Computed values

| Crystal | Space group | System | Theory | Remark | Result |
|---|---|---|---|---|---|
| amorphous multicomponent oxide with In, Ga and Zn cations in a mole ratio of 2:3:1 | - | O atom (bonded to 1 In, 2 Ga and 1 Zn; 2.51 Å from the defect) at an O vacancy holding one H (charge -1; as H on metal; the missing O was bonded to 2 In, 1 Ga and 1 Zn; nearest metals In at 1.7 Å, Zn at 2.2 Å, Ga at 2.3 Å, In at 3.1 Å and Ga at 3.4 Å) | HSE06 on r2SCAN geometries | such values missed their lab check; a learned potential made the glass; it may ionize in a larger cell; metals trap two of the electrons, and in HSE06 such forms are almost never as stable as charge +1 | nuclear quadrupole coupling constant C_Q of ¹⁷O 2.32 MHz |
| fifth intermediate in the aqueous cleavage of the Si-N bond of Si(NHSiH3)F2-NHSiH3 (a cluster model of silicon nitride) by HF with HCl | - | 3 further explicit waters, etchant at 1 mol/L, its parts already together, associative path; at this point: adduct | ωB97M-V/SMD//B3LYP-D4 | - | Si-N WBO (bond to leaving group) 0.45; intrinsic atomic orbital partial charge on the central silicon atom 1.91 e; IAO atomic charge on the departing N atom -0.92 e; Si-O Wiberg bond order (new bond) 0.54 |
| clean Ni(100) | - | etch step HF(g) → F (on 2 Ni) + H (on 2 Ni) (HF breaking its H-F bond), 0.96 nm² cell | r2SCAN+rVV10 | not checked against measurements | forward activation barrier starting from the adsorbed reactant 0.09 eV; energy of the transition state relative to the isolated reactants -0.24 eV; reverse activation energy 1.16 eV; overall activation energy, taken as the largest climb from any state to a later one 0.09 eV |
| gaseous Cu(acac)(C2Me2) | - | name: (acetylacetonato)(2-butyne)copper | ωB97X-D3(BJ) | - | ZPE 5.441 eV |
| threefold-coordinated Ge atom with one dangling bond and three O neighbours, near the interface between GeO2 and Ge(001) | - | 3.7 Å into the amorphous GeO2 from interface 2, total charge 0, reaction: Ge-H + NH3 → Ge-NH2 + H2 | r2SCAN+rVV10 + transition-state theory with a kT/h prefactor | one path at one site in one model; the bonds that change differ from those named; more than one step, with one saddle converged; not checked against measurements | log10 k_f (k_f in s⁻¹, ZPE-corrected) at 125 °C -1.8; log10 k_f (k_f in s⁻¹, ZPE-corrected) at 400 °C 4.4 |
| bare InAs(110) | - | surface In atom (bonded to 3 As, and to N of the adsorbate; level with the adsorbate-free surface's top heavy atom) beside the adsorbed product of the step SiH3(NiPr2) → SiH3* + NiPr2*, coverage 0.64 per nm² | r2SCAN on r2SCAN+rVV10 geometries | the product may have lower forms | ground-state Bader charge of In 1.05 e; Bader charge on core-ionised In, counting the hole's positive charge 1.19 e |
| Al3Ta | I4/mmm, tetragonal | D022 structure, in tension along [100], other stresses relaxed | RPBE | the same calculation in r2SCAN missed its lab check; in r2SCAN an instability sets in before the peak | ideal tensile strength σ_ideal at the first Cauchy stress maximum 19.2 GPa |
| otherwise H-covered Si(001)-2×1 with rebonded SB steps | - | reaction SiH3Cl(g) → SiH2Cl* + H* (dissociative adsorption) at the two atoms of the upper terrace's last dimer (bare Si and bare Si), 4.73 nm² cell | HSE06-D3(BJ)//r2SCAN+rVV10 with a ωB97M-V cluster correction | not checked against measurements | adsorption energy before reaction (negative if bound) -0.38 eV; energy of the product relative to the separated reactants -2.38 eV |
| a-Al2O3 on a-In3GaZn2O8 | - | Al atom (bonded to 3 O at 1.74 to 1.80 Å and 1 N at 1.80 Å; bonded to the added N; 0.4 Å into the amorphous Al2O3 from the interface) at an O vacancy with added N (charge -1; 0.1 Å into the amorphous In3GaZn2O8 from the interface) in a stack | PBEsol ΔSCF on HSE06 geometries | atoms' shifts narrowly missed their lab check; one small model of the interface; the frozen core made Al's shifts 12% off in test molecules | Al 2p core-level shift relative to the same atom in the defect-free structure -0.64 eV; ΔE_B^initial(Al 2p) vs. the same atom without the defect -0.48 eV; core-hole screening contribution to the Al 2p shift with respect to the same atom in the absence of the defect -0.16 eV |
| gaseous SrF | - | name: strontium monofluoride | binary-encounter-Bethe (BEB) theory on G0W0 levels//ωB97X-D3(BJ) | not checked against measurements | total electron impact ionisation cross-section at 50 eV 6.09 Å²; total electron impact ionisation cross-section at 70 eV 5.84 Å²; total electron impact ionisation cross-section at 100 eV 5.34 Å²; total electron impact ionisation cross-section at 200 eV 4.04 Å²; total electron impact ionisation cross-section at 500 eV 2.35 Å²; total electron impact ionisation cross-section at 1000 eV 1.42 Å² |
| Si2N2O | Cmc21, orthorhombic | pair made of Al on the Si site and P on the Si site, in its lowest form at each charge | HSEsol | not checked against measurements | relaxation volume ΔV_rel of the +1 charge state, Fermi energy at the valence band edge -1.0 Å3; relaxation volume for q = +1, E_F at the CBM 8.4 Å3 |
| zinc-blende InP | F-43m | Pt on In's site, in its lowest form at each charge | HSE06 hybrid DFT | the spin is unsure | ε(1−/0) − E_v 0.85 eV; dε(0/-1)/dP, referenced to the VBM -5 meV/GPa; ∂(E_CBM − ε(0/-1))/∂P 94 meV/GPa |
| sublimation Sn3(Me)6S3(s) → Sn3(Me)6S3(g) | - | molecular crystal, space group P21/c, 8 formula units per primitive cell | rev-vdW-DF2 | this method missed its lab check on differences between like compounds; probably too high, as the crystal has no thermal expansion or disorder | S_gas − S_solid at 298 K and 1 bar 232 J/(mol K) |
| monoclinic HfO2(-111) hydroxylated to 2.3 terminal OH/nm² and 2.3 bridging OH/nm² | - | reaction OH* + HCOOH → O2CH* + H2O (surface group's replacement), 1.31 nm² cell | r2SCAN+rVV10 | not checked against measurements; no saddle was found | energy barrier from the path's initial state 0.00 eV; effective barrier with desorption included (largest climb from any state to a later one along the reaction path) 1.05 eV |
| alpha-quartz SiO2 | P3221 | C on O's site next to interstitial Cu, net spin 1 μB at charge 0 and 0 μB at charge -1, in a metastable form at charge -1 | HSE06 + one-dimensional multiphonon theory | depends on where the coupling is taken; such values missed their lab check badly, and real capture can be far faster | σ_n (direct multiphonon, 300 K, q = 0) 2.6e-18 cm²; σ_n (direct multiphonon, 150 K, q = 0) 1.7e-18 cm²; σ_n (direct multiphonon, 450 K, q = 0) 5.2e-18 cm²; direct multiphonon rate coefficient for electron capture at T = 300 K into the defect with initial charge q = 0 4.4e-11 cm³/s; E_a of the electron capture cross section around 300 K, defect initially in charge state 0 0.03 eV |
| bare (001) surface of C54-TiSi2 | - | I atom (bonded to Ti, and to Ti of the surface; one of 4 alike) of intact adsorbed TiI4, coverage 0.64 per nm² | r2SCAN+rVV10 | the thin slab distorts; the surface is metastable, as it has a lower form; partly dissociated, with a bond stretched by over 18% | bond length d(I-Ti) 3.06 angstrom; I–Ti(surf) bond length 2.90 angstrom; z coordinate relative to the highest non-hydrogen atom of the slab without adsorbate 2.7 angstrom |
| SiO2 on Si0.75Ge0.25(110) with the in-plane lattice parameter of the Si0.75Ge0.25 fixed to that of Si | - | Si dangling bond (backed by three Si, a centre of the Pb family) near the interface, 0.7 Å into the Si0.75Ge0.25 from interface 2, total charge 0, reaction: Si-H + H′2 → Si-H′ + HH′ | HSE06 hybrid DFT | one path at one site in one model; this method missed its lab check | initial-state energy relative to the isolated neutral passivated site and gas-phase H2 0.65 eV; TS energy vs. isolated neutral passivated site + H2(g) 3.08 eV; product-state energy referenced to the isolated neutral passivated defect and gaseous H2 0.65 eV |
| fcc Cu Σ7 (111) twist boundary with B | - | interstitial, 2.58 solute atoms per nm² | LAK + Landauer transport | the same calculation in r2SCAN missed its lab check on pure metals' clean boundaries; the solute changed the boundary's structure; may not be converged | impurity-induced excess boundary resistance (resistance × area) 0.148 fΩ m²; RA 0.252 fΩ m²; mean reflection coefficient for electrons 22.0 %; Landauer conductance per unit cross-sectional area 0.8711 ×10¹⁵ S/m² |
| amorphous In-Zn mixed oxide with a molar In-to-Zn ratio of 2:1 | - | nearest metal to an H on metal at two interstitial H from a split H2 (charge 0) | r2SCAN meta-GGA | such values missed their lab check; a learned potential made the glass | ⁶⁷Zn QCC magnitude (C_Q), avg. of 4 sites where the metal is Zn 18.1 MHz; smallest absolute ⁶⁷Zn quadrupole coupling constant C_Q among 4 sites occupied by Zn 14.9 MHz; maximum absolute nuclear quadrupole coupling constant C_Q of zinc-67 among 4 sites where that atom is zinc 21.9 MHz; 1σ scatter of absolute ⁶⁷Zn C_Q values over 4 sites occupied by Zn 3.5 MHz |
| HfSiO4 | I41/amd, tetragonal | pair made of B on the Si site and P on the Si site, charge -1, spin 1/2, about C1 symmetry, nucleus: O with 1 P at 1.60 Å and 2 Hf at 2.21 to 2.28 Å, 1.6 Å from the atom with the most spin | DD-PBE0 on HSE06 geometries | this charge is never the stable one | Fermi contact hyperfine coupling a_iso of ¹⁷O -15.6 MHz; ¹⁷O anisotropic hfi parameter (A∥ − a)/2 -3.85 MHz; e²qQ/h for ¹⁷O -5.78 MHz; spin density integrated over the atom's Voronoi cell 0.023 electrons |
| TaB2 | P6/mmm, hexagonal | C interstitial, most stable site, C next to 2 B, host B displaced off the lattice sites | r2SCAN meta-GGA | the real crystal is probably full of vacancies, unlike this ideal one | ħω_min of the three C normal modes (frozen host) 59 meV; ħω_2 of C in the frozen host (ω_1 ≤ ω_2 ≤ ω_3) 60 meV; energy of the highest of the three local vibrational modes of C in a frozen host lattice 169 meV |
| Au | Fm-3m, cubic | Au-site Cr impurity at the 60° dislocation (b = 1/2⟨110⟩), Burgers vector 1/2⟨110⟩, line along ⟨110⟩, glide plane (111), one defect per 8.7 Å of line | r2SCAN on PBEsol geometries | this method missed its lab check in other metals; only the best place tried, as it's hardly bound or is repelled | defect–dislocation binding energy, positive for attraction 0.00 eV |
| beta-Ga2O3 | - | pair made of Cl on the O site and Fe on the Ga site, charge +1, spin 5/2, on the O site with 3 Ga at a mean 1.91 Å and the Ga site with 6 O at a mean 2.00 Å, about C1 symmetry, nucleus: O with 3 Ga at 1.88 to 2.09 Å and 1 Fe at 2.06 Å, 2.06 Å from the atom with the most spin | HSE06 hybrid DFT | - | atomic p spin population ρ_p (PAW sphere) 0.073 electrons |
| amorphous GeO2 | - | one HF molecule | transition-state theory on PBE0-D3(BJ) on r2SCAN+rVV10 geometries | not checked against measurements; a learned potential made the glass; may hold only below about 10^1 Pa; uncertain by an order of magnitude or more; a real film may be far more permeable; in some cells a lower path may be missing, or the gas reacts beyond the saddle, or one of the path's saddles is unconfirmed, so the barrier may be too low | dilute-gas permeability at 25 °C (log10 of the value in mol/(m s Pa), median of 5 cells) -14.9 |